Crystal; Space group; System; Method; Remark; Result
AgRbF2; No. 166; -; PBEsol+D3; -; harmonic average of the effective mass of holes over crystal directions 4.233 m_e
Zn4CdSSe4; No. 119; -; DFT (r2SCAN); -; harmonic average of the effective mass of holes over crystal directions 0.313 m_e
V2PbSrBaO8; No. 160; -; DFT (r2SCAN); doubtful; harmonic average of the effective mass of holes over crystal directions 2.402 m_e
RuNa5O4; No. 12; -; DFT-PBEsol; doubtful; harmonic average of the effective mass of holes over crystal directions 2.309 m_e
AlGaSeS; No. 156; nanosheet, 4 monolayers; r2SCAN+D3(BJ); -; harmonic average of the effective mass of holes over crystal directions 4.597 m_e
Ga4CdSb4S; No. 160; -; DFT (r2SCAN); -; harmonic average of the effective mass of holes over crystal directions 0.075 m_e
CaAgAuSiS4; C2; -; SCAN+rVV10; -; "harmonic average of the effective mass of holes over crystal directions 0.445 m_e; median optical excitation energy 5.870 eV"
Tl3SeF; P21/m; -; BEEF-vdW; -; harmonic average of the effective mass of holes over crystal directions 0.571 m_e
CdCsBrCl2; No. 123; -; DFT (r2SCAN); -; harmonic average of the effective mass of holes over crystal directions 0.565 m_e
TlLi2AsSe4; No. 121; -; DFT-PBEsol; -; "harmonic average of the effective mass of holes over crystal directions 0.417 m_e; polycrystalline shear modulus in the Voigt-Reuss-Hill approximation 12.48 GPa; Hill-averaged Young's modulus 32.45 GPa; elastic stiffness coefficient c11 53.45 GPa; elastic stiffness coefficient c12 30.07 GPa; elastic stiffness coefficient c13 16.53 GPa"
IrSc6O12; No. 148; -; DFT (r2SCAN); -; "harmonic average of the effective mass of holes over crystal directions 2.465 m_e; polycrystalline shear modulus in the Voigt-Reuss-Hill approximation 76.73 GPa; Hill-averaged Young's modulus 201.2 GPa; elastic stiffness coefficient c11 265.8 GPa; elastic stiffness coefficient c12 141.5 GPa; elastic stiffness coefficient c13 119.5 GPa"
Zn4Si3GeO12; No. 8; -; DFT (r2SCAN); doubtful; harmonic average of the effective mass of holes over crystal directions 4.806 m_e
BeAg2SiTe3Se; P1; -; DFT-PBEsol; -; "harmonic average of the effective mass of holes over crystal directions 0.211 m_e; polycrystalline shear modulus in the Voigt-Reuss-Hill approximation 20.62 GPa; Hill-averaged Young's modulus 55.06 GPa; maximum phonon frequency at Γ (simulation cell) 468.0 1/cm; median optical excitation energy 3.702 eV; E_mix (ref. BeAg2SiTe4 and BeAg2SiSe4, both I-4) 8.930 meV/atom"
Al2Ca3O6; No. 139; -; r2SCAN+D4; -; harmonic average of the effective mass of holes over crystal directions 1.033 m_e
MgFr2SeS; No. 46; -; DFT-PBEsol; -; "harmonic average of the effective mass of holes over crystal directions 1.242 m_e; E_mix (ref. Fr2MgS2 and Fr2MgSe2, both Ibam) 3.264 meV/atom"
Pb3S2Br2; No. 12; -; MS-PBEl; -; harmonic average of the effective mass of holes over crystal directions 0.368 m_e
ZnSnS2; No. 8; -; r2SCAN+D3(BJ); -; harmonic average of the effective mass of holes over crystal directions 0.449 m_e
Pb2GeO4; Pmc21; -; DFT (r2SCAN); -; "harmonic average of the effective mass of holes over crystal directions 1.063 m_e; E_mix (ref. Pb3O4 and Ge3O4, both P42/mbc) 113.3 meV/atom"
CaCs2Cl2I2; No. 139; -; hybrid DFT (HSE06); -; harmonic average of the effective mass of holes over crystal directions 1.316 m_e
BaKSb; No. 216; -; DFT-PBEsol; doubtful; harmonic average of the effective mass of holes over crystal directions 1.048 m_e
Rb3HCl2; P-3m1; -; DFT (r2SCAN); doubtful; harmonic average of the effective mass of holes over crystal directions 7.224 m_e
Bi2MgTe4; No. 166; nanosheet, 1-layer; r2SCAN+D3(BJ); -; harmonic average of the effective mass of holes over crystal directions 0.443 m_e
Cs2Rb2K4PdPt3Te8; P1; -; SCAN+rVV10; doubtful; harmonic average of the effective mass of holes over crystal directions 0.948 m_e
RhLiRb2Br6; No. 164; -; DFT-PBEsol; doubtful; harmonic average of the effective mass of holes over crystal directions 2.363 m_e
SnMgN2; No. 122; -; DFT-PBEsol; -; "harmonic average of the effective mass of holes over crystal directions 0.346 m_e; polycrystalline shear modulus in the Voigt-Reuss-Hill approximation 59.24 GPa; Hill-averaged Young's modulus 154.1 GPa; elastic stiffness coefficient c11 167.1 GPa; elastic stiffness coefficient c12 103.9 GPa"
SnHf3S8; No. 10; nanosheet, 1-layer; DFT (LDA); -; harmonic average of the effective mass of holes over crystal directions 0.303 m_e
LaH2Cl; No. 166; nanosheet, 1-layer; TASK; -; harmonic average of the effective mass of holes over crystal directions 0.351 m_e
Ga2InAl5Te2Se6; No. 6; -; rev-vdW-DF2; -; "harmonic average of the effective mass of holes over crystal directions 0.314 m_e; E_mix (ref. In3GaTeSe3 and Al3GaTeSe3, both R3m) -2.216 meV/atom"
BeCs4As2; No. 166; -; vdW-DF3-opt1; -; harmonic average of the effective mass of holes over crystal directions 1.060 m_e
BiSbSeTe2; Cm; -; vdW-DF; doubtful: the gap is so narrow that the bands may be inverted; harmonic average of the effective mass of holes over crystal directions 0.132 m_e
SbSe2; No. 12; nanosheet, 1-layer; r2SCAN+D3(BJ); -; harmonic average of the effective mass of holes over crystal directions 0.310 m_e
Mo2S2SeTe; No. 8; nanosheet, 2 monolayers; rev-vdW-DF2; -; harmonic average of the effective mass of holes over crystal directions 2.406 m_e